Simulation summary

Compound; Space group; Theory; Formation energy [eV per atom]
kesterite CdCu2GeSe4; I-4; PET-OMat-S (machine-learned potential); -0.33
Lu4ScCd5; P4/mmm; PET-OMat-S (machine-learned potential); -0.30